Computed values

Task: estimate the DFT (r2SCAN) result for vanadium at the Mo position in Hg₂Mo₂O₇ (mercury molybdenum oxide) (P2/c, monoclinic) (on 1 of 8 sublattice sites) (remark: doubtful: the cells may differ in a second way, such as a distortion that only some of them made, so their differences needn't come from the stated change).
Answer: energy of substitution 0.8 eV

Task: estimate the hybrid DFT (HSE06) result for the point defect Cr_Fe (site 2 of 5) in Fe₇CoB₄ (iron cobalt boride) (Amm2, orthorhombic) (on 1 of 21 sublattice sites).
Answer: energy of substitution 0.8 eV

Q: What does r2SCAN+rVV10 give for the point defect N_B (next to 4 Ru) in Ca₂Ru₃CoB₄ (calcium ruthenium cobalt boride) (P-4m2, tetragonal) (on 1 of 16 sublattice sites)?
A: The energy of substitution is 0.3 eV.

Task: estimate the PET-OMat-S (machine-learned potential) result for the point defect Li_Mg in Mg₂Pd₈Zn intermetallic (Cmmm, orthorhombic) (on 1 of 6 sublattice sites).
Answer: energy of substitution 0.9 eV

Q: What does BLYP give for the point defect Cd_Sn in columbite-type SnO₂ (on 1 of 8 sublattice sites) (remark: doubtful: it includes the strain energy of another functional's geometry)?
A: The energy of substitution is 4.2 eV.

Q: What does MACE-MPA-0+D3(BJ) (machine-learned potential) give for the point defect B_C (next to 3 Hf and 3 Ti) in Ti₃HfC₂Se₂ (P3m1, trigonal) (on 1 of 8 sublattice sites)?
A: The energy of substitution is 0.6 eV.

Q: What does r2SCAN+SOC give for B substituting for C in Hf4AuC2S (P-6m2) (1 in 8) (remark: doubtful: it includes the strain energy of another functional's geometry)?
A: The energy of substitution is 0.8 eV.

Task: estimate the PET-OMat-S (machine-learned potential) result for the point defect Pb_In (site 2 of 2) in Ni₆In₂SnSb (nickel indium tin antimonide) (P2, monoclinic) (on 1 of 6 sublattice sites).
Answer: energy of substitution 0.4 eV